crystal & symmetry & case & experiment & theory & remark & result \\
\hline
Tl2PbS2 & R-3m & temperature: 900, bands: hse06, carriers: holes, doping: 19 & - & AMSET without the carriers' screening of phonons (r²SCAN's bands fitted to HSE06's, with spin-orbit coupling) & - & relative contribution of polar optical phonons to hole scattering in the pure crystal at 900 K 95 %; Fröhlich scattering rate for holes in the pristine material at 900 K 158.9 per ps; AMSET-predicted Seebeck coefficient α at n_h = 10¹⁹ cm⁻³ and T = 900 K 111 μV/K \\
AlWO4(010) & No. 65 & - & - & r²SCAN+U & - & ionization potential (IP) 6.26 eV \\
zinc-blende BeS & - & - & density = 2.36 g/cm³ (ZnS type) & HSE06 hybrid DFT & - & calculated direct band gap 6.81 eV; mass per unit volume 2.38 g/cm3; energy above the lowest-energy combination of other phases -1197 meV atom⁻¹ \\
CuAlO2 & Pna21 & - & - & r²SCAN+U & - & calculated direct band gap 1.17 eV \\
Cu2SiO3 & No. 36 & - & - & r2SCAN meta-GGA & - & lattice thermal conductivity along the most conductive direction at 300 K (r2SCAN) 4.74 W/mK \\
Ba6PtHf5O18 & R-3m & - & - & r2SCAN meta-GGA & - & calculated E_gap 3.08 eV \\
YSc6Se8 & No. 186 & - & - & r2SCAN meta-GGA & - & elastic shear modulus 47 GPa; E-modulus 116 GPa \\
ZrSn2O6 & No. 65 & temperature: 300 & - & HSE06 hybrid DFT & - & HSE06 lattice thermal conductivity κ_lat in the c direction at 300 K from the phonon Boltzmann equation 36.05 W/mK \\
NiO & No. 225 & double counting: fixed, bands: r2scan, kelvin: 600, wavelength: 633 & NiO (bunsenite, rock-salt, Fm-3m): refractive index = 2.27 (at 671 nm) & r²SCAN+DMFT at 600 K with no U on the anions and a fixed double counting, paramagnetic, at long wavelengths & - & static electronic refractive index (DFT+DMFT) 2.92 \\
K6AlO3 & No. 12 & - & - & r2SCAN meta-GGA & - & mass per unit volume 1.24 g/cm3; energy above the lowest-energy combination of other phases 66 meV atom⁻¹; crystal binding energy relative to isolated atoms 3.18 eV/atom; DOS at the Fermi level 0.29 per eV per atom \\
LiSr2UO4N & No. 67 & - & - & r²SCAN+U & - & strongest IR peak position 534 1/cm; IR intensity of the strongest mode 3458 km/mol per formula unit; volume-normalized sum of all IR mode intensities 68.29 km/mol per Å³; strength of the most intense infrared absorption line normalised to the summed strength of all lines 37 %; maximum phonon frequency ω_max at the Gamma point (no NAC) 781 1/cm \\
3C-SiC & F-43m & - & - & r2SCAN meta-GGA & - & absorption length at 30.4 nm (TDDFT) 49.5 nm; absorption length at 58.4 nm (TDDFT) 9.7 nm; TD-DFT reflectivity R at λ = 30.4 nm 0.80 %; TD-DFT reflectivity R at λ = 58.4 nm 44.9 % \\
HgIn(11-20) & No. 166 & - & - & r²SCAN+rVV10 & - & γ_surf 0.58 J m⁻² \\
LaAu3In2 & No. 194 & - & - & r2SCAN meta-GGA & - & mass per unit volume 11.77 g/cm3; energy above the lowest-energy combination of other phases 32 meV atom⁻¹; crystal binding energy relative to isolated atoms 3.78 eV/atom; DOS at the Fermi level 0.28 per eV per atom \\
Cs2Se6O12(SeO4) & No. 143 & - & - & r2SCAN meta-GGA & - & calculated E_gap 3.94 eV \\
Cu3GeS4(102) & No. 121 & - & - & r²SCAN+rVV10 & - & WF 5.49 eV \\
HgAl2GeSb4 & No. 82 & - & - & HSE06 hybrid DFT & - & calculated direct band gap 0.32 eV \\
AgCuRh2O4 & No. 164 & - & - & r²SCAN+U & - & atomic volume 11.8 Å^3/atom \\
Sc2CuSi3 & No. 187 & spin-orbit: if heavy & - & isotropic Eliashberg theory in r²SCAN & - & superconducting transition temperature from isotropic Eliashberg theory 0.4 K \\
Dy6MgSc2HfS14 & No. 6 & - & - & r²SCAN+rVV10 & 4f moments left out & magnetic moment per atom 0.00 μB/atom \\
CsSr2LaNi8P8 & No. 129 & - & - & r2SCAN meta-GGA & - & atomic volume 17.6 Å^3/atom \\
Na4HgP2 & No. 166 & - & - & G0W0@r²SCAN (with r²SCAN's spin-orbit coupling added) & - & minimum vertical band gap from one-shot GW with spin-orbit coupling 2.46 eV; calculated G0W0+SOC direct–fundamental gap difference 0.43 eV \\
Nb3W(012) & No. 51 & - & - & r2SCAN meta-GGA & - & γ_surf 2.84 J m⁻² \\
PtSnO4 & No. 10 & temperature: 300 & - & r2SCAN meta-GGA & - & highest principal lattice thermal conductivity (LTC) at 300 K from an r2SCAN phonon BTE calculation 44.54 W/mK; average LTC at 300 K excluding isotope scattering, from r2SCAN Boltzmann transport calculations 29.39 W/mK; four-phonon scattering rate of heat-carrying phonons normalized to their total rate at 300 K (Boltzmann equation, r2SCAN functional) 15.7 %; MFP below which phonons contribute 50% of κ_lat at 300 K (r²SCAN, BTE) 53.1 nm; κ_ph,a (300 K, r2SCAN BTE) 20.17 W/mK; b-axis lattice thermal conductivity at 300 K from the Boltzmann transport equation with r2SCAN 44.54 W/mK \\